First-principles data

compound; symmetry; case; functional; remark; calculated gap at face [eV]
Bi₃FeO₆(100); Cmc2₁; Bi-terminated, with O beneath; r2SCAN+U; -; 2.28
InCrO₄(001); Cmcm; terminated by half a layer of In, with O beneath; r2SCAN+U; -; 0.56
alpha-Hf₂O(PO₄)₂(001); -; HfO₃-terminated, with OP beneath; r²SCAN; -; 4.99
SrRhF₆(01-1); P-1; F-terminated, with F and F beneath; r²SCAN; -; 0.33
BaTiV2O8; P-3m1; (0001) surface, ending in half a plane of Ba over O; r²SCAN; -; 2.67
ScAsS(101); Pnma; Sc-terminated, with S beneath; r²SCAN; -; 0.19
CuV3O8; P-1; (10-2) surface, ending in O over O; r²SCAN; -; 0.00
Sr₂Bi₂O₂Se₃(010); C2/m; terminated by Se (out of Sr₂Bi₂O₂Se₃), with Sr₂Bi₂O₂Se₂ (out of Sr₂Bi₂O₂Se₃) and Sr₂Bi₂O₂Se₃ beneath; r²SCAN; -; 1.37
TlGaI₄(100); P2₁/c; terminated by 2 I, with Tl beneath; r2SCAN+rVV10; -; 2.82
CaY₂Te₂Se₂(111); P2/m; Se-terminated, with CaY₂Te₂ beneath; r2SCAN+rVV10; -; 1.33
Ni2V2O7; P21/c; (001) surface, ending in O (out of NiVO) over half a plane of O, NiV (out of NiVO) and O; r2SCAN+U; -; 2.35
ZnAlAsS(11-20); R3m; ZnAlAsS-terminated, with ZnAlAsS beneath; r²SCAN; -; 1.82
Y₆IrI₁₀(010); P-1; I-terminated, with I and Y beneath; r2SCAN+rVV10; -; 0.20
ScWN3; P21/m; (001) surface, ending in N over W; r²SCAN; -; 1.84
BaSr₃Bi₂O(110); I4mm; terminated by half a layer of Sr, with BaSrBi₂O beneath; r2SCAN+rVV10; -; 1.04
Zn₂Ge₃O₈(100); C2/m; Zn-terminated, with 4 O beneath; r²SCAN; -; 2.91
Ba5Mn3O12F; P63/m; (10-11) surface, ending in half a plane of O over Ba, half a plane of O and O; r2SCAN+U; -; 1.98
NaGaBr4; Pnma; (011) surface, ending in Br over Br and Br; r2SCAN+rVV10; -; 4.04
Ca4MgS5; Immm; (010) surface, ending in Ca4MgS5 over Ca4MgS5; r²SCAN; -; 2.92
Mg₃V₂O₈(110); Cmce; O-terminated, with half a layer of O and MgVO beneath; r²SCAN; -; 2.93
beta-BiFeO₃(010); Pnma; terminated by half a layer of BiO, with O beneath; r2SCAN+U; -; 2.21
CuAuGa2O4; P-6m2; (11-20) surface, ending in CuAuGa2O4 over CuAuGa2O4; r²SCAN; -; 0.68
tetragonal SrMoO₄(001); -; terminated by 2 O, with SrMo beneath; r²SCAN; -; 4.16
C₇H₆AgF₃N₄O₃S(100); P2₁; CO-terminated, with F beneath; r2SCAN+rVV10; -; 3.58
Te2O3F2; P-1; (1-10) surface, ending in O over O and TeF; r2SCAN+rVV10; -; 3.67
Ba₂TbNbO₆(100); I4/m; O-terminated, with O and Ba₂TbNbO₂ beneath; r²SCAN; 4f levels left out; 3.24
L-SbOF; Pnma; (101) surface, ending in F over Sb; r2SCAN+rVV10; -; 3.53
CaAs2O6; P-31m; (10-11) surface, ending in O over O and As; r²SCAN; -; 3.65
CuP₁₀(100); P-1; terminated by 4 P, with 3 P beneath; r2SCAN+rVV10; -; 1.14
β-Na₂CuP₂O₇(001); -; terminated by half a layer of CuO₂, with O beneath; r²SCAN; -; 1.00
BaSrSiS4; P21/m; (010) surface, ending in half a plane of S over BaSrSiS2; r2SCAN+rVV10; -; 3.16
zinc-blende ZnTe(110); -; ZnTe-terminated, with ZnTe beneath; r2SCAN+rVV10; -; 1.83